Calculated properties

the reaction SiI2* → SiI* + I* on Si-terminated Mo5Si3(110) by harmonic transition-state theory on r2SCAN+rVV10//rev-vdW-DF2 (remark: the same calculation in rev-vdW-DF2 missed its lab check on barriers) -> log10(kf/s⁻¹) at 200 °C 8.8, log10(kf/s⁻¹) at 300 °C 9.5, log10(kf/s⁻¹) at 400 °C 9.9, common logarithm of the rate constant of the back reaction in s⁻¹ per site, at 300 °C and unit coverages 3.5, base-10 logarithm of the reactive sticking coefficient at 300 °C 0.0
6-layer stack of BN in Ab Bc Ca Ab Ca Bc stacking, atomic planes listed from the bottom, A/B/C for anions and a/b/c for cations by rev-vdW-DF2 (remark: not checked against measurements; this method probably binds layers somewhat too strongly) -> areal binding energy per interlayer interface 21.41 meV/Å^2
amorphous Ga-Zn-O with Ga:Zn = 1:1, 18 O atoms (those within 4 Å of the defect) at an O vacancy with one H 2.4 Å away (charge -1; as H on metal; the missing O was bonded to 1 Ga and 2 Zn; the metals nearest to the vacant site are Ga at 1.4 Å, Zn at 1.6 Å, Zn at 1.7 Å, Ga at 3.3 Å and Ga at 3.4 Å) by r2SCAN (remark: not checked against measurements; a learned potential made the glass; metals trap two of the electrons; without the cell's charged background, about 0.2 eV higher per unit of positive charge) -> mean O 1s binding energy shift in the initial-state approximation, relative to the same atoms without the defect -0.21 eV
paraguanajuatite (bismuth(III) selenide), interstitial B atom by DD-RSH-CAM -> nearest-neighbour distance dNN of B (neighbour: Se), charge +3 2.07 angstrom, nearest-neighbour distance dNN of B (neighbour: Se), charge +1 2.08 angstrom
Al(C₂H₅)I₂* → Al(C₂H₅)I* + I* on Al/Cu-terminated η2-CuAl(001) (axes b < c < a) by r2SCAN+rVV10//rev-vdW-DF2 (remark: this method puts whole depositions too far uphill) -> ΔEr (each adsorbed species calculated separately) 0.23 eV
bare (0001) surface of α-Al₂O₃, Cl atom (bonded to Nb; Cl-Nb 2.44 Å) of intact adsorbed NbCl5, surface coverage 0.73 nm⁻² by PBEsol ΔSCF on r2SCAN+rVV10 geometries (remark: its lab check passed, but had no case like this; at best metastable, as a reacted form is lower; less sure, as electrons probably drifted into a level that the hole pulls down) -> BE(Cl 2p3/2) relative to E_vac of the surface prior to adsorption (single-line experimental calibration) 202.92 eV
amorphous In-Ga-Zn oxide (In:Ga:Zn = 2:3:1), O atom (bonded to 3 In and 1 Ga at 1.99 to 2.18 Å), defect-free, quenched sample 5 by HSE06 on r2SCAN geometries (remark: such values missed their lab check; a learned potential made the glass) -> C_Q(¹⁷O) 0.97 MHz
amorphous SiO2 with 1.4 free OH per nm², etch step (*O)3SiF + HF(g) + H2O(g) → (*O)2SiF2 + *OH + H2O(g) (HF breaking the Si-O back bond, with H2O as the proton's relay), at the Si that starts bonded to F at 1.58, O at 1.63, O at 1.63 and O at 1.65 Å, whose 1.65 Å bond breaks, 1.45 nm² cell by RPBE//r2SCAN+rVV10 (remark: not checked against measurements; one patch of a glass that a learned potential made; one site of one small amorphous model; the surface is metastable, as it has a lower form) -> simultaneous adsorption energy of both reactant molecules (below zero when bound) -0.40 eV, ΔE_rxn (separated reactants → separated products, best site found) -1.53 eV
gaseous Sn(SiH3)2, name: bis(silyl)tin by binary-encounter-Bethe (BEB) theory on G0W0 levels//ωB97X-D3(BJ) (remark: not checked against measurements) -> electron energy at which the ionization cross section peaks 52 eV
bond-breaking step CH₃NCH* → CH₃N* + CH* on the Al/Cu-terminated (101) slab of θ-CuAl₂ by rev-vdW-DF2 (remark: a lower path, on which other bonds change too, may exist) -> C-N separation at the saddle point for the dissociating bond 1.93 angstrom, magnitude of the imaginary vibrational wavenumber at the saddle point, slab kept rigid 343 cm-1, net adsorbate charge at the transition state from Bader analysis -2.21 e, ZPE correction to Ea,fwd -0.09 eV
cubic yttria, Y-site Cu, charge +2, spin 1, on the Y site with 6 O at a mean 2.28 Å, about C1 symmetry, nucleus: O with 4 Y at 2.24 to 2.33 Å, 2.8 Å from the atom with the most spin by DD-PBE0 on HSE06 geometries (remark: a lower, rearranged state exists) -> Fermi contact hyperfine coupling a_iso of ¹⁷O -2.12 MHz, axial component of the ¹⁷O hyperfine tensor, (A∥ − A_iso)/2 -3.09 MHz, ¹⁷O quadrupole coupling constant -0.86 MHz, N↑ − N↓ in the atom's Voronoi cell 0.033 electrons
amorphous In-Ga-Zn oxide (In:Ga:Zn = 3:2:1), H atom (of a hydroxyl; nearest O at 0.968 and 2.44 Å; its O has Ga at 1.92 Å (which has 5 O), In at 2.21 Å (6 O)) at interstitial H (charge -1; as a hydroxyl; nearest metals Ga at 2.4 Å, In at 2.8 Å, Zn at 2.9 Å, Zn at 3.0 Å and Ga at 3.6 Å) by r2SCAN (remark: such values missed their lab check, which had only other elements; a learned potential made the glass; it may ionize in a larger cell; metals trap two of the electrons, and in HSE06 such forms are almost never as stable as charge +1; includes a lasting rearrangement of the glass) -> ²H QCC (C_Q) 0.291 MHz, EFG asymmetry parameter η 0.07
post-reactive complex in the gas-phase reaction of Ir(OH)₂F₄ with H₂O to give Ir(OH)₃F₃ and HF, 2S + 1 = 4 by ωB97X-D3(BJ) -> H-F bond distance (bond that forms during the reaction) 0.95 angstrom, MBO of the H–F bond that forms in the reaction 0.88
amorphous Ga-Zn-O with Ga:Zn = 5:1, O atom (bonded to 3 Ga; 3.43 Å from the defect) at an O vacancy (charge +2; the missing O was bonded to 3 Ga; nearest metals Ga at 1.8 Å, Ga at 2.4 Å, Ga at 2.6 Å, Ga at 2.9 Å and Ga at 3.3 Å) by r2SCAN (remark: such values missed their lab check; a learned potential made the glass; includes a lasting rearrangement of the glass) -> C_Q(¹⁷O) 5.19 MHz, EFG asymmetry parameter η 0.49
amorphous In-Ga oxide (In:Ga = 1:2), O atom (bonded to 3 In and 1 Ga; 3.71 Å from the defect) at interstitial H (charge -1; as a hydroxyl; nearest metals Ga at 2.3 Å, Ga at 2.5 Å, In at 2.5 Å, Ga at 2.9 Å and In at 3.0 Å) by LAK on r2SCAN geometries (remark: such values missed their lab check; a learned potential made the glass; metals trap two of the electrons, and in HSE06 such forms are almost never as stable as charge +1; includes a lasting rearrangement of the glass) -> C_Q(¹⁷O) -1.58 MHz
4H-silicon carbide [P6₃mc], complex formed by Si-site As and C-site F, 4H polytype, charge 0, on the Si site with 4 C at 1.89 to 1.90 Å and the C site with 4 Si at 1.89 Å, atom: F with 2 Si at 1.63 to 1.91 Å, part of the defect by r2SCAN -> QTAIM atomic charge of F in the ground state -0.97 e